Simulation summary

YSc2N3 (space group No. 139) was studied in PBE, where its D(E) averaged from about 0.4 eV below to about 0.4 eV above E_F equals 0.034 states/eV per atom.
Si4Ge3C (space group P-43m) was studied in PW91, where its D(E) averaged from about 0.4 eV below to about 0.4 eV above E_F equals 0.081 states/eV per atom.
Within r²SCAN, CdSnHg2S4 (space group P4/mmm) (remark: doubtful) is found to have a D(E) averaged from about 0.4 eV below to about 0.4 eV above E_F of 0.166 states/eV per atom.
Within PBEsol, Zr_V in TaVC (space group No. 164) (sublattice concentration 1/8) is found to have a D(E) averaged from about 0.4 eV below to about 0.4 eV above E_F of 0.514 states/eV per atom.
A neutral Se vacancy in GeSe2 (space group P-3m1) (27-atom cell) was studied in r2SCAN+rVV10, where its D(E) averaged from about 0.4 eV below to about 0.4 eV above E_F equals 0.240 states/eV per atom.
Within PBE, V_Hf^{0} in a sheet of HfSnS2Se2 (36-atom host supercell) (remark: doubtful) is found to have a D(E) averaged from about 0.4 eV below to about 0.4 eV above E_F of 0.160 states/eV per atom.
Ta2Nb3N5 (space group No. 38) was studied in vdW-DF-C09, where its D(E) averaged from about 0.4 eV below to about 0.4 eV above E_F equals 0.100 states/eV per atom.
Within PBE, TaMoGe2Si2 (space group No. 109) is found to have a D(E) averaged from about 0.4 eV below to about 0.4 eV above E_F of 0.314 states/eV per atom and a ΔH_mix relative to TaGeSi (I4mm) and MoGeSi (I4mm) of 14.06 meV/atom.